Computed values

Q: What does r2SCAN+rVV10 give for magnesium- and hafnium-codoped wurtzite AlN, with 16.7% and 16.7% of cation sites occupied, respectively ((0001) film, biaxial strain ε = +3%, one quasi-random cation arrangement in an Al32Mg8Hf8N48 cell) (remark: not checked against measurements)?
A: The static dielectric tensor component ε_11 = ε_22 at constant strain (3 ∥ c) is 9.37 and the static relative permittivity ε_r along c at constant strain is 14.50.

Task: estimate the rev-vdW-DF2//r2SCAN+rVV10 result for MoCl5 adsorbed on a full inhibitor layer of 3-hexyne (bound by hexyne → C6H9* + ½ H2; 3.2 per nm²) on bare Ru(0001) slab (lateral cell area: 1.57 nm²) (remark: not checked against measurements; the adsorbed precursor is ionized, so this holds only at about one per cell).
Answer: E_ads of the molecule (negative = bound) -1.28 eV

Task: estimate the r2SCAN+rVV10 result for the reaction Hf-O + CH3OH → Hf-OCH3 + H-O of one molecule with one Hf-O bond in amorphous HfO2 (at one 2.17 Å bond picked as typical, with the attacked Hf bonded to 7 O, and the leaving O to 4 Hf at angles of 101°, 106° and 130° to the bond, at the transition state) (remark: a learned potential made the glass; the attacked bond doesn't fully break; a higher saddle may lie on the way).
Answer: Bader charge on Hf at the site of attack 2.64 e, net atomic charge of the leaving O from Bader analysis -1.32 e, q_Bader(O of the molecule) -1.20 e and q_Bader(transferred H) 0.60 e

Task: estimate the ωB97M-V//ωB97X-D3(BJ) result for the reaction CuCl(CO)(g) + e⁻ → Cu(CO)⁻(g, weakly bound fragment complex) + Cl(g) (remark: not checked against measurements; a ground state's spin is unsure).
Answer: minimum energy thermochemically required for the reaction at 0 K 4.25 eV

Q: What does RPBE + defect scattering theory give for C on Si's site in NiSi2 in Fm-3m (remark: not checked against measurements; the real crystal may never be dilute in its defects)?
A: The dρ_0/dc (c → 0) is 5.22 μΩ cm per at.%.

Q: What does PBE0-D3(BJ)/SMD//B3LYP-D4 give for the aqueous cleavage of the Si-H bond of SiH3-H by F⁻ (3 further explicit waters, etchant at 1 mol/L, associative path) (remark: this method missed its lab check)?
A: The free energy of activation ΔG_act (25 °C, max. rise from reactants or any prior minimum) is 100.2 kJ mol⁻¹ and the decadic logarithm of the Eyring–Polanyi rate per bond in s⁻¹ at 25 °C with etchant at 1 mol dm⁻³ is -4.8.

Q: What does DFT (PBEsol) give for layered hexagonal (held flat) Al0.75Sc0.25N with O on 6.25% of the anion sites and compensating vacancies on 2.08% of the cation sites (stress-free, one quasi-random Al35Sc12N45O3 cell) (remark: not checked against measurements)?
A: The energy difference from the wurtzite phase, E − E_wurtzite is 83.6 meV per formula unit.

Q: What does DFT (r2SCAN) give for an N vacancy in the near-interface region of a SiO2/Si3N4 heterostructure (a-Si3N4 side, 5.8 Å from interface 1, site with 3 Si nearest neighbors) (remark: one site in one model; shallow levels aren't counted; includes a wider rearrangement of the stack; probably a metastable form)?
A: The equilibrium charge state for E_F = E_VBM of a-Si3N4 is 1 e and the most stable charge state when E_F lies at the CBM of a-Si3N4 is -3 e.

Task: estimate the DFT (r2SCAN) result for W in an interstitial position in alpha-Al2O3 in R-3c, no. 167.
Answer: QTAIM charge of the W atom with the defect in the +6 charge state 3.12 e, QTAIM charge of the W atom with the defect in the +2 charge state 1.11 e, QTAIM charge of the W atom with the defect in the +1 charge state 0.52 e, QTAIM charge of the W atom with the defect in the 0 charge state -0.07 e and QTAIM charge of the W atom with the defect in the -2 charge state -1.29 e

Q: What does rev-vdW-DF2 give for Sc(cyclo[CCHCHCHCH])Cp adsorbed on Al/Sc-terminated Al3Sc(111) (remark: this method missed its lab check)?
A: The formation energy relative to Sc(s), CH4(g) and H2(g) is 8.00 eV.

Q: What does ωB97M-V//r2SCAN+rVV10 give for the reaction HfCl3* → HfCl2* + Cl* (further dissociation; following HfCl4 → HfCl3* + Cl*; the grafted Hf is bonded to three O of the surface) on clean TiO2 anatase (101) (1.16 nm² slab cell) (remark: not checked against measurements)?
A: The ΔE_rxn is 0.10 eV and the reaction energy to the product at the most stable site found is -0.09 eV.

Task: estimate the r2SCAN molecular dynamics result for one impact of a neutral 25 eV Ar atom on monolayer of MoS2 (incident along the normal, aimed at a point 0.1 Å from the highest Mo atom, on a line that passes 1.77 Å from S at the top and 1.80 Å from S at the top, slab at 0 K, depths below the host's highest atom, negative above it) (remark: one trajectory, not a mean).
Answer: projectile depth position (t = 48.4 fs) -0.27 Å, projectile depth position (t = 66.3 fs) -0.92 Å, projectile depth position (t = 81.7 fs) -1.57 Å, projectile depth position (t = 96.1 fs) -2.22 Å, projectile depth position (t = 110 fs) -2.87 Å and projectile depth position (t = 123.7 fs) -3.52 Å